DFT results

r2SCAN predicts that an O atom (bonded to 1 In and 2 Ga; 3.73 Å from the defect) at an O vacancy holding two H (charge +2; as one H on metal and a hydroxyl; the missing O was bonded to 2 Ga and 2 Zn; nearest metals Ga at 1.8 Å, Ga at 1.9 Å, Zn at 2.6 Å, Zn at 3.4 Å and Zn at 3.6 Å) in low-density amorphous structure of InGaZnO₄ at 5.24 grams per cubic centimetre (remark: not checked against measurements; a learned potential made the glass; includes a lasting rearrangement of the glass; without the cell's charged background, about 0.2 eV higher per unit of positive charge; with the core hole its sign may differ) has an initial-state contribution to the O 1s binding energy shift from the average over O atoms in the defect-free film of 0.39 eV and a change in the atom's initial-state O 1s binding energy on introducing the defect of 0.18 eV.

r2SCAN predicts that an O atom (bonded to 2 In and 1 Zn; 2.61 Å from the defect) at interstitial H (charge +1; as a hydroxyl; nearest metals Zn at 2.7 Å, In at 2.7 Å, In at 2.9 Å, Zn at 3.0 Å and In at 3.2 Å) in amorphous In-Zn-O with In:Zn = 2:1 (remark: not checked against measurements; a learned potential made the glass; without the cell's charged background, about 0.2 eV higher per unit of positive charge; with the core hole its sign may differ) has an initial-state contribution to the O 1s binding energy shift from the average over O atoms in the defect-free film of 0.07 eV and a change in the atom's initial-state O 1s binding energy on introducing the defect of -0.01 eV.

r2SCAN predicts that an O atom (bonded to 1 Ga and 2 Zn; 3.04 Å from the defect) at interstitial H (charge +1; as a hydroxyl; nearest metals Zn at 2.5 Å, Zn at 2.5 Å, In at 2.7 Å, Ga at 2.9 Å and Zn at 3.0 Å) in amorphous In-Ga-Zn oxide (In:Ga:Zn = 1:3:6) (remark: not checked against measurements; a learned potential made the glass; the structure isn't a minimum in HSE06; without the cell's charged background, about 0.2 eV higher per unit of positive charge; with the core hole its sign may differ) has an initial-state contribution to the O 1s binding energy shift from the average over O atoms in the defect-free film of -0.03 eV and a change in the atom's initial-state O 1s binding energy on introducing the defect of 0.13 eV.

r2SCAN gives an O atom (bonded to 3 In; to 3 In and 1 Zn without the defect; 2.99 Å from the defect) at an O vacancy (charge 0; the missing O was bonded to 2 In and 1 Zn; nearest metals Zn at 1.7 Å, In at 1.7 Å, In at 2.1 Å, In at 3.2 Å and In at 3.4 Å) in amorphous In-Zn-O with In:Zn = 1:1 (remark: not checked against measurements; a learned potential made the glass; with the core hole its sign may differ) an initial-state contribution to the O 1s binding energy shift from the average over O atoms in the defect-free film of -0.04 eV and a change in the atom's initial-state O 1s binding energy on introducing the defect of -0.16 eV.

r2SCAN gives an O atom (bonded to 1 In and 2 Ga; 2.74 Å from the defect) at interstitial H (charge -1; as H on metal; nearest metals Ga at 1.5 Å, Ga at 2.1 Å, In at 2.8 Å, Ga at 2.8 Å and In at 2.9 Å) in amorphous In-Ga-O with In:Ga = 1:2 (remark: not checked against measurements; a learned potential made the glass; usually not the lowest form at this charge; without the cell's charged background, about 0.2 eV higher per unit of positive charge; with the core hole its sign may differ) an initial-state contribution to the O 1s binding energy shift from the average over O atoms in the defect-free film of -0.28 eV and a change in the atom's initial-state O 1s binding energy on introducing the defect of -0.11 eV.

r2SCAN predicts that an O atom (bonded to 2 In and 2 Zn; 2.22 Å from the defect) at interstitial H (charge -1; as a hydroxyl; nearest metals Zn at 2.4 Å, Zn at 2.4 Å, In at 2.6 Å, In at 2.7 Å and In at 2.9 Å) in amorphous mixed oxide of indium, gallium and zinc in the atomic proportions 3:1:2 (remark: not checked against measurements; a learned potential made the glass; the structure isn't a minimum in HSE06; it may ionize in a larger cell; metals trap two of the electrons, and in HSE06 such forms are almost never as stable as charge +1; includes a lasting rearrangement of the glass; without the cell's charged background, about 0.2 eV higher per unit of positive charge; with the core hole its sign may differ) has an initial-state contribution to the O 1s binding energy shift from the average over O atoms in the defect-free film of 0.17 eV and a change in the atom's initial-state O 1s binding energy on introducing the defect of -0.15 eV.

r2SCAN gives an O atom (bonded to 2 In and 2 Zn; 2.26 Å from the defect) at interstitial H (charge -1; as a hydroxyl; nearest metals Ga at 2.5 Å, Zn at 2.7 Å, In at 2.7 Å, Zn at 3.1 Å and In at 3.2 Å) in amorphous mixed oxide of indium, gallium and zinc in the atomic proportions 4:1:1 (remark: not checked against measurements; a learned potential made the glass; it may ionize in a larger cell; metals trap two of the electrons, and in HSE06 such forms are almost never as stable as charge +1; without the cell's charged background, about 0.2 eV higher per unit of positive charge; with the core hole its sign may differ) an initial-state contribution to the O 1s binding energy shift from the average over O atoms in the defect-free film of 0.23 eV and a change in the atom's initial-state O 1s binding energy on introducing the defect of -0.10 eV.

r2SCAN gives an O atom (bonded to 1 In, 1 Ga and 2 Zn; to 2 In and 2 Zn without the defect; 2.76 Å from the defect) at an O vacancy holding one H (charge -1; as H on metal; the missing O was bonded to 1 In and 2 Zn; nearest metals Zn at 1.9 Å, Zn at 2.2 Å, In at 2.4 Å, In at 2.8 Å and Zn at 3.1 Å) in amorphous In-Ga-Zn oxide (In:Ga:Zn = 2:1:3) (remark: not checked against measurements; a learned potential made the glass; it may ionize in a larger cell; metals trap two of the electrons, and in HSE06 such forms are almost never as stable as charge +1; without the cell's charged background, about 0.2 eV higher per unit of positive charge; with the core hole its sign may differ) an initial-state contribution to the O 1s binding energy shift from the average over O atoms in the defect-free film of -0.54 eV and a change in the atom's initial-state O 1s binding energy on introducing the defect of 0.14 eV.

r2SCAN gives an O atom (neighbours Ga at 1.93 Å (which has 4 O), Ga at 1.96 Å (4 O), Ga at 1.99 Å (4 O), In at 2.44 Å (4 O); 2.37 Å from the defect) at an O vacancy holding two H (charge 0; as two H on metals; the missing O was bonded to 2 In and 1 Ga; nearest metals In at 1.8 Å, Ga at 1.8 Å, In at 2.3 Å, Ga at 3.1 Å and Ga at 3.2 Å) in amorphous In-Ga-Zn oxide (In:Ga:Zn = 1:3:2) (remark: not checked against measurements; a learned potential made the glass; with the core hole its sign may differ) an initial-state contribution to the O 1s binding energy shift from the average over O atoms in the defect-free film of 0.61 eV and a change in the atom's initial-state O 1s binding energy on introducing the defect of 0.51 eV.

r2SCAN predicts that an O atom (bonded to 1 In and 3 Zn; 3.00 Å from the defect) at an O vacancy holding one H (charge +1; as H on metal; the missing O was bonded to 4 Zn; nearest metals Zn at 1.9 Å, Zn at 2.1 Å, Zn at 2.4 Å, Zn at 2.8 Å and Zn at 2.9 Å) in amorphous mixed oxide of indium, gallium and zinc in the atomic proportions 1:1:4 (remark: not checked against measurements; a learned potential made the glass; without the cell's charged background, about 0.2 eV higher per unit of positive charge; with the core hole its sign may differ) has an initial-state contribution to the O 1s binding energy shift from the average over O atoms in the defect-free film of 0.06 eV and a change in the atom's initial-state O 1s binding energy on introducing the defect of 0.26 eV.

r2SCAN predicts that an O atom (bonded to 2 In and 1 Ga; to 2 In and 2 Ga without the defect; 3.13 Å from the defect) at an O vacancy (charge +2; the missing O was bonded to 4 Ga; nearest metals Ga at 2.2 Å, Ga at 2.2 Å, Ga at 2.5 Å, Ga at 2.7 Å and Ga at 3.5 Å) in amorphous In-Ga-O with In:Ga = 1:5 (remark: not checked against measurements; a learned potential made the glass; without the cell's charged background, about 0.2 eV higher per unit of positive charge; with the core hole its sign may differ) has an initial-state contribution to the O 1s binding energy shift from the average over O atoms in the defect-free film of -0.40 eV and a change in the atom's initial-state O 1s binding energy on introducing the defect of 0.04 eV.

r2SCAN gives an O atom (bonded to 2 In and 2 Zn; 2.94 Å from the defect) at an O vacancy holding one H (charge +1; as H on metal; the missing O was bonded to 2 In and 2 Zn; nearest metals Zn at 2.0 Å, In at 2.2 Å, In at 2.2 Å, Zn at 2.5 Å and Zn at 3.5 Å) in amorphous mixed oxide of indium, gallium and zinc in the atomic proportions 2:1:1 (remark: not checked against measurements; a learned potential made the glass; without the cell's charged background, about 0.2 eV higher per unit of positive charge; with the core hole its sign may differ) an initial-state contribution to the O 1s binding energy shift from the average over O atoms in the defect-free film of 0.36 eV and a change in the atom's initial-state O 1s binding energy on introducing the defect of 0.14 eV.

r2SCAN gives an O atom (bonded to 2 In and 2 Ga; 3.65 Å from the defect) at an O vacancy (charge 0; the missing O was bonded to 2 In and 1 Ga; nearest metals Ga at 1.6 Å, In at 2.0 Å, In at 2.2 Å, Ga at 3.0 Å and In at 3.5 Å) in amorphous In-Ga-O with In:Ga = 3:1 (remark: not checked against measurements; a learned potential made the glass; with the core hole its sign may differ) an initial-state contribution to the O 1s binding energy shift from the average over O atoms in the defect-free film of 0.20 eV and a change in the atom's initial-state O 1s binding energy on introducing the defect of -0.09 eV.

r2SCAN gives an O atom (bonded to 3 In; to 3 In and 1 Zn without the defect; 3.25 Å from the defect) at interstitial H (charge +1; as a hydroxyl; nearest metals Zn at 2.5 Å, Zn at 2.6 Å, In at 2.7 Å, In at 2.8 Å and Ga at 2.9 Å) in amorphous mixed oxide of indium, gallium and zinc in the atomic proportions 1:1:2 (remark: not checked against measurements; a learned potential made the glass; includes a lasting rearrangement of the glass; without the cell's charged background, about 0.2 eV higher per unit of positive charge; with the core hole its sign may differ) an initial-state contribution to the O 1s binding energy shift from the average over O atoms in the defect-free film of 0.22 eV and a change in the atom's initial-state O 1s binding energy on introducing the defect of -0.03 eV.

r2SCAN gives an O atom (bonded to 3 Ga; 3.02 Å from the defect) at interstitial H (charge -1; as H on metal; nearest metals Ga at 1.6 Å, Ga at 2.1 Å, Ga at 2.8 Å, Ga at 2.8 Å and Ga at 3.5 Å) in amorphous Ga2O3 (remark: not checked against measurements; a learned potential made the glass; usually not the lowest form at this charge; without the cell's charged background, about 0.2 eV higher per unit of positive charge; with the core hole its sign may differ) an initial-state contribution to the O 1s binding energy shift from the average over O atoms in the defect-free film of 0.23 eV and a change in the atom's initial-state O 1s binding energy on introducing the defect of 0.15 eV.

r2SCAN gives an O atom (bonded to 1 In and 2 Ga; 3.51 Å from the defect) at an O vacancy (charge 0; the missing O was bonded to 2 In and 1 Ga; nearest metals Ga at 1.7 Å, In at 1.9 Å, In at 2.0 Å, Ga at 3.7 Å and In at 3.7 Å) in amorphous In-Ga oxide (In:Ga = 1:1) (remark: not checked against measurements; a learned potential made the glass; the structure isn't a minimum in HSE06; with the core hole its sign may differ) an initial-state contribution to the O 1s binding energy shift from the average over O atoms in the defect-free film of 0.00 eV and a change in the atom's initial-state O 1s binding energy on introducing the defect of -0.01 eV.

r2SCAN gives an O atom (bonded to 2 In and 2 Ga; 3.99 Å from the defect) at an O vacancy (charge 0; the missing O was bonded to 2 In and 1 Ga; nearest metals In at 2.2 Å, In at 2.3 Å, Ga at 2.9 Å, In at 3.0 Å and Zn at 3.4 Å) in amorphous mixed oxide of indium, gallium and zinc in the atomic proportions 2:3:1 (remark: not checked against measurements; a learned potential made the glass; it may ionize in a larger cell; with the core hole its sign may differ) an initial-state contribution to the O 1s binding energy shift from the average over O atoms in the defect-free film of 0.35 eV and a change in the atom's initial-state O 1s binding energy on introducing the defect of 0.14 eV.

r2SCAN gives an O atom (bonded to 4 In; 3.60 Å from the defect) at interstitial H (charge +1; as a hydroxyl; nearest metals Ga at 2.4 Å, Zn at 2.7 Å, In at 2.7 Å, Ga at 2.8 Å and In at 3.0 Å) in amorphous mixed oxide of indium, gallium and zinc in the atomic proportions 1:2:1 (remark: not checked against measurements; a learned potential made the glass; without the cell's charged background, about 0.2 eV higher per unit of positive charge; with the core hole its sign may differ) an initial-state contribution to the O 1s binding energy shift from the average over O atoms in the defect-free film of -0.04 eV and a change in the atom's initial-state O 1s binding energy on introducing the defect of 0.06 eV.

r2SCAN gives an O atom (bonded to 1 In, 1 Ga and 1 Zn; 2.60 Å from the defect) at an O vacancy holding one H (charge +1; as H on metal; the missing O was bonded to 1 In, 1 Ga and 1 Zn; nearest metals Ga at 1.8 Å, In at 2.0 Å, Zn at 2.8 Å, In at 3.4 Å and Zn at 3.7 Å) in amorphous mixed oxide of indium, gallium and zinc in the atomic proportions 5:1:6 (remark: not checked against measurements; a learned potential made the glass; without the cell's charged background, about 0.2 eV higher per unit of positive charge; with the core hole its sign may differ) an initial-state contribution to the O 1s binding energy shift from the average over O atoms in the defect-free film of 0.66 eV and a change in the atom's initial-state O 1s binding energy on introducing the defect of 0.32 eV.

r2SCAN gives an O atom (of a hydroxyl; neighbours Ga at 1.94 Å (which has 5 O), In at 2.33 Å (6 O), In at 2.62 Å (4 O); H at 1.012 Å; 1.01 Å from the defect) at interstitial H (charge -1; as a hydroxyl; nearest metals Ga at 2.4 Å, In at 2.5 Å, Ga at 2.6 Å, In at 2.6 Å and In at 2.7 Å) in amorphous In-Ga oxide (In:Ga = 2:1) (remark: not checked against measurements; a learned potential made the glass; metals trap two of the electrons, and in HSE06 such forms are almost never as stable as charge +1; without the cell's charged background, about 0.2 eV higher per unit of positive charge; with the core hole its sign may differ) an initial-state contribution to the O 1s binding energy shift from the average over O atoms in the defect-free film of 0.11 eV and a change in the atom's initial-state O 1s binding energy on introducing the defect of 0.05 eV.

r2SCAN gives an O atom (bonded to 3 In and 1 Zn; 3.35 Å from the defect) at an O vacancy holding one H (charge +1; as H on metal; the missing O was bonded to 3 In and 1 Zn; nearest metals In at 2.1 Å, In at 2.2 Å, Zn at 2.4 Å, In at 2.8 Å and In at 3.4 Å) in amorphous In-Ga-Zn oxide (In:Ga:Zn = 10:1:1) (remark: not checked against measurements; a learned potential made the glass; without the cell's charged background, about 0.2 eV higher per unit of positive charge; with the core hole its sign may differ) an initial-state contribution to the O 1s binding energy shift from the average over O atoms in the defect-free film of -0.04 eV and a change in the atom's initial-state O 1s binding energy on introducing the defect of -0.21 eV.

r2SCAN gives an O atom (bonded to 3 In; 3.43 Å from the defect) at interstitial H (charge -1; as a hydroxyl; nearest metals In at 2.5 Å, In at 2.6 Å, In at 2.7 Å, Zn at 2.8 Å and In at 2.8 Å) in amorphous mixed oxide of indium, gallium and zinc in the atomic proportions 3:1:1 (remark: not checked against measurements; a learned potential made the glass; metals trap two of the electrons, and in HSE06 such forms are almost never as stable as charge +1; includes a lasting rearrangement of the glass; without the cell's charged background, about 0.2 eV higher per unit of positive charge; with the core hole its sign may differ) an initial-state contribution to the O 1s binding energy shift from the average over O atoms in the defect-free film of -0.87 eV and a change in the atom's initial-state O 1s binding energy on introducing the defect of -0.05 eV.

r2SCAN predicts that an O atom (bonded to 3 In and 1 Zn; 3.64 Å from the defect) at an O vacancy holding one H (charge -1; as H on metal; the missing O was bonded to 3 In; nearest metals In at 1.9 Å, In at 2.0 Å, In at 2.4 Å, In at 2.7 Å and Zn at 4.0 Å) in amorphous In-Zn-O with In:Zn = 5:1 (remark: not checked against measurements; a learned potential made the glass; the structure isn't a minimum in HSE06; it may ionize in a larger cell; metals trap two of the electrons, and in HSE06 such forms are almost never as stable as charge +1; without the cell's charged background, about 0.2 eV higher per unit of positive charge; with the core hole its sign may differ) has an initial-state contribution to the O 1s binding energy shift from the average over O atoms in the defect-free film of 0.27 eV and a change in the atom's initial-state O 1s binding energy on introducing the defect of 0.07 eV.

r2SCAN gives an O atom (bonded to 2 Ga and 2 Zn; 3.23 Å from the defect) at interstitial H (charge +1; as a hydroxyl; nearest metals Ga at 2.4 Å, Zn at 2.5 Å, Zn at 2.6 Å, Zn at 3.1 Å and Ga at 3.2 Å) in amorphous mixed oxide of indium, gallium and zinc in the atomic proportions 5:1:3 (remark: not checked against measurements; a learned potential made the glass; includes a lasting rearrangement of the glass; without the cell's charged background, about 0.2 eV higher per unit of positive charge; with the core hole its sign may differ) an initial-state contribution to the O 1s binding energy shift from the average over O atoms in the defect-free film of 0.62 eV and a change in the atom's initial-state O 1s binding energy on introducing the defect of -0.12 eV.